Calculations on sulvanite (Cu3VS4) with r2SCAN yield a linear pressure coefficient of E_g of 13.4 meV/GPa, a calculated derivative of the band gap with respect to ln V of -0.62 eV, a calculated direct-gap volume deformation potential a_V of -1.19 eV and a K of 46.7 GPa.